the hexagonal La<sub>2</sub>O<sub>3</sub>(10-11) surface (P-3m1, No. 164) (slab thickness = 8.9 Å) was studied in GGA-PBEsol, where its surface energy σ equals 1.15 J m-2.

Within r²SCAN, a neutral Zr-on-Hf antisite in Co6Hf2ZrSi6 (C2/m) (30-atom cell, from the pure elements) is found to have an E<sub>form</sub> of -0.29 eV.